First-principles data

| Compound | Space group | Theory | Remark | Result |
|---|---|---|---|---|
| orthorhombic Cu5Ir intermetallic | #38 | PBEsol | doubtful | density of states within about 0.2 eV of the Fermi level 0.564 states/eV per atom |
| tetragonal barium gold lithium germanide BaAuLiGe2 | #119 | TM | - | energy of formation -0.52 eV per atom |